Calculated properties

- process IrCl2Br(g) + e⁻ → IrClBr(g) + Cl⁺(g) + 2e⁻: ωB97M-V//ωB97X-D3(BJ) (remark: not checked against measurements) thermochemical threshold Eth(0 K) 15.40 eV
- process LaCl2(SH)(g) + e⁻ → LaCl(SH)(g) + Cl⁺(g) + 2e⁻: ωB97M-V//ωB97X-D3(BJ) (remark: not checked against measurements) thermochemical threshold Eth(0 K) 18.42 eV
- reaction ZrFCl(g) + e⁻ → ZrCl⁺(g) + F⁻(g) + e⁻: PBE0-D3(BJ)//ωB97X-D3(BJ) (remark: not checked against measurements) thermochemical threshold Eth(0 K) 10.06 eV
- gas-phase dissociative ionization e⁻ + SiMe2(NMe2) → SiMe2 + NMe2⁺ + 2 e⁻: r2SCAN-D4//ωB97X-D3(BJ) (remark: not checked against measurements; a ground state's spin is unsure; the ion is taken intact, though it has a lower isomer) thermochemical threshold Eth(0 K) 11.59 eV
- reaction MoCl2Br2(g) + e⁻ → MoClBr2⁺(g) + Cl⁻(g) + e⁻: PBE0-D3(BJ)//ωB97X-D3(BJ) (remark: not checked against measurements) thermochemical threshold Eth(0 K) 8.68 eV
- gas-phase dissociative ionization e⁻ + ZrCpMe3 → ZrCpMe2⁺ + CH3 + 2 e⁻: ωB97M-V//ωB97X-D3(BJ) (remark: not checked against measurements) thermochemical threshold Eth(0 K) 9.02 eV
- gas-phase dissociative ionization e⁻ + Hmmp → (CH3)2COH + CH2OMe⁺ + 2 e⁻, parent molecule: 1-methoxy-2-methyl-2-propanol: CCSD(T)//ωB97X-D3(BJ) thermochemical threshold Eth(0 K) 10.55 eV
- YCl3⁺ + C2H4 + 2e⁻ channel in electron ionization of gas-phase YCl3(C2H4): CCSD(T)//ωB97X-D3(BJ) (remark: not checked against measurements) thermochemical threshold Eth(0 K) 11.53 eV
- reaction ReOBr(g) + e⁻ → ReO⁺(g) + Br(g) + 2e⁻: ωB97M-V//ωB97X-D3(BJ) (remark: not checked against measurements; a ground state's spin is unsure) thermochemical threshold Eth(0 K) 12.62 eV
- gas-phase dissociative electron attachment e⁻ + NiCpH → NiCp⁻ + H: CCSD(T)//ωB97X-D3(BJ) (remark: not checked against measurements; a ground state's spin is unsure) thermochemical threshold Eth(0 K) 2.03 eV
- the gas-phase dissociative electron attachment e⁻ + AlH(iPr) → Al(iPr) + H⁻: PBE0-D3(BJ)//ωB97X-D3(BJ) (remark: not checked against measurements) thermochemical threshold Eth(0 K) 1.46 eV
- reaction SiH3(NSi2H6)(g) + e⁻ → SiH2(NSi2H6)⁺(g) + H⁻(g) + e⁻: r2SCAN-D4//ωB97X-D3(BJ) (remark: not checked against measurements) thermochemical threshold Eth(0 K) 9.78 eV